{"formula": "La substituting for Hf at the (101) twin boundary in monoclinic HfO2", "case": "charge -1, one solute atom per 0.82 nm²", "xc": "DD-PBE0", "remark": "not checked against measurements; no finite-size charge correction", "segregation energy from a substitutional site in bulk HfO2 (negative if bound) (most stable site) [eV]": -0.78}